{"formula": "CrMnCoSi", "sg": "F-43m, #216", "xc": "DFT-r2SCAN", "relative change in magnetic moment per unit volumetric strain, (dM/M)/(dV/V)": 2.77, "inverse volume compressibility [GPa]": 164}
{"formula": "BiInSnBr6", "sg": "P-31c, #163", "xc": "r2SCAN shifted to the HSE06 gap + SOC", "refractive index for 589 nm light polarised normal to the c axis": 2.74, "RI at 589 nm (along c)": 2.75}